DFT results

- La (space group Im-3m): SCAN DOS within ~0.2 eV of E_F 2.709 states/eV per atom, avg. Fermi velocity v_F 2.974 10⁵ m/s
- As3In3V2 (space group R32): DFT (PBEsol) DOS within ~0.2 eV of E_F 0.505 states/eV per atom, spin polarisation near the Fermi level 24.99 %, largest atomic spin magnetic moment 1.909 μB
- CuO2Zn (space group P3m1): DFT (PBE) DOS within ~0.2 eV of E_F 0.665 states/eV per atom, avg. Fermi velocity v_F 2.142 10⁵ m/s
- N3Ta5W (space group Cm): DFT (PBE) DOS within ~0.2 eV of E_F 0.463 states/eV per atom
- BaGa2 (space group P4/nmm): r2SCAN meta-GGA DOS within ~0.2 eV of E_F 0.286 states/eV per atom, arithmetic mean of the Voigt and Reuss shear moduli 19.60 GPa, E_VRH 47.73 GPa, second-order elastic constant C11 62.03 GPa, second-order elastic constant C12 14.19 GPa, second-order elastic constant C13 19.52 GPa
- NiPdSi (space group P-62m), ε_biax = +2% in the (11-20) plane: rVV10 DOS within ~0.2 eV of E_F 0.257 states/eV per atom
- Co3Cu3Pt2 (space group P4mm), ε_biax = -2% in the (001) plane: DFT-LDA DOS within ~0.2 eV of E_F 0.884 states/eV per atom, spin polarisation near the Fermi level -51.02 %, largest atomic spin magnetic moment 1.606 μB
- V3NbC3Si (space group Immm): r2SCAN meta-GGA DOS within ~0.2 eV of E_F 0.671 states/eV per atom
- AlP3Sb2 (space group P3m1): DFT (PBEsol) DOS within ~0.2 eV of E_F 0.192 states/eV per atom
- GePdPtSi (space group Pmn21), +2% uniaxial strain parallel to [001]: r2SCAN meta-GGA DOS within ~0.2 eV of E_F 0.238 states/eV per atom
- C2SiW (space group P63mc), under an applied pressure of 5 GPa: rev-vdW-DF2 DOS within ~0.2 eV of E_F 0.452 states/eV per atom
- hcp Hf (space group P63/mmc), -1.5% biaxial strain in the (10-10) plane: DFT (PBEsol) DOS within ~0.2 eV of E_F 0.791 states/eV per atom, avg. Fermi velocity v_F 3.949 10⁵ m/s, strain energy 7.479 meV/atom, mean biaxial stress (tension positive) -3.472 GPa
- In3GaP4 (space group Pmmm), at 3 GPa: PBE+D3(BJ) (remark: doubtful) DOS within ~0.2 eV of E_F 0.372 states/eV per atom
- Ni3Sn2Zn3 (space group Pmm2): DFT (PBE) DOS within ~0.2 eV of E_F 0.447 states/eV per atom
- Cr2HfN4Zr (space group P2/m), using the Cr2HfTiN4 cell parameters: revPBE DOS within ~0.2 eV of E_F 0.215 states/eV per atom, spin polarisation near the Fermi level -74.90 %, largest atomic spin magnetic moment 2.204 μB
- Ti2NbCN2 (space group Imm2): DFT (PBEsol) DOS within ~0.2 eV of E_F 0.367 states/eV per atom
- BaMgSi (space group P4/nmm): WC DOS within ~0.2 eV of E_F 0.126 states/eV per atom
- Pa (space group I4/mmm): r2SCAN+SOC DOS within ~0.2 eV of E_F 2.114 states/eV per atom, avg. Fermi velocity v_F 4.767 10⁵ m/s
- Zr2Pd3AlCl2 (space group I-4m2), on the lattice of Ti2Pd3AlCl2: PBE+D3(BJ) DOS within ~0.2 eV of E_F 0.588 states/eV per atom
- Co2GeNi2Si3 (space group Pm), ε_biax = +1.6% in the (001) plane: DFT (PBE) DOS within ~0.2 eV of E_F 0.383 states/eV per atom, strain energy 5.386 meV/atom, mean biaxial stress (tension positive) 4.364 GPa
- MoW5 (space group Cmmm), -3% uniaxial strain parallel to [100]: DFT (PBE) (remark: doubtful: the k-mesh, or the interpolation on it, may be too coarse) DOS within ~0.2 eV of E_F 0.517 states/eV per atom
- AgAu2In (space group P-6m2): PBE+D3(BJ) DOS within ~0.2 eV of E_F 0.288 states/eV per atom, avg. Fermi velocity v_F 10.28 10⁵ m/s
- MnNV (space group I41md), +3% uniaxial strain parallel to [100]: DFT (PBE) (remark: doubtful) DOS within ~0.2 eV of E_F 0.543 states/eV per atom, spin polarisation near the Fermi level -25.66 %, largest atomic spin magnetic moment 1.802 μB, strain energy 7.775 meV/atom, uniaxial normal stress (compression negative) 8.088 GPa
- AlMoNi6 (space group P-6m2), under an applied pressure of 2.5 GPa: DFT (PBEsol) DOS within ~0.2 eV of E_F 0.681 states/eV per atom
- Ti2Ta2Co5Ni (space group P4mm), +1% uniaxial strain along [001]: DFT (PBEsol) DOS within ~0.2 eV of E_F 1.132 states/eV per atom, spin polarisation near the Fermi level -8.22 %, largest atomic spin magnetic moment 1.053 μB, strain energy 0.765 meV/atom, uniaxial normal stress (compression negative) 2.022 GPa
- MgEu (space group Pm-3m): DFT-LDA (remark: doubtful) DOS within ~0.2 eV of E_F 0.789 states/eV per atom, spin polarisation near the Fermi level 7.55 %
- BInNP (space group P3m1): r2SCAN+rVV10 DOS within ~0.2 eV of E_F 0.186 states/eV per atom, avg. Fermi velocity v_F 9.991 10⁵ m/s
- Hf2N5Ti3 (space group I4/mmm): DFT (PBE) DOS within ~0.2 eV of E_F 0.384 states/eV per atom
- PtSe4Zr (space group P-3m1), -2% uniaxial strain parallel to [11-20]: DFT-LDA DOS within ~0.2 eV of E_F 0.173 states/eV per atom
- FeLiNb2O6 (space group Pmm2), under an applied pressure of 8 GPa: rSCAN DOS within ~0.2 eV of E_F 0.206 states/eV per atom, spin polarisation near the Fermi level -69.70 %, largest atomic spin magnetic moment 3.383 μB
- CuAu-I-type MnPt: r2SCAN meta-GGA (remark: not the ground state) DOS within ~0.2 eV of E_F 0.256 states/eV per atom, avg. Fermi velocity v_F 9.390 10⁵ m/s, spin polarisation near the Fermi level -7.83 %, largest atomic spin magnetic moment 4.016 μB; vs expt.: ordered moment = 4.3 μB (for Mn, atomically ordered)
- Cu2Ni2Ru (space group I4/mmm): DFT (PBE) DOS within ~0.2 eV of E_F 1.312 states/eV per atom, spin polarisation near the Fermi level -44.84 %, largest atomic spin magnetic moment 0.508 μB